* CuPN₂ (space group No. 122): AFQMC on the volume (with the RPA's size correction) AFQMC equilibrium volume 9.60 Å³ per atom, relative change in cell volume on going from DFT to auxiliary-field QMC 0.3 %, bulk modulus from auxiliary-field quantum Monte Carlo 220 GPa